DFT results

Within HSE06 hybrid DFT, scandium oxyiodide (space group C2/m) is found to have a calculated lowest direct bandgap of 3.30 eV.